First-principles data

## PtRh5Zr6 (No. 71)
r2SCAN results
DOS(EF) (with SOC): 0.81 per eV per atom
atomisation energy per atom including spin-orbit effects: 6.23 eV atom⁻¹

## AcO6OsSr (No. 163)
r2SCAN results
closest Os–O contact distance: 1.89 Å
closest Ac–O contact distance: 2.49 Å
closest Sr–O contact distance: 2.52 Å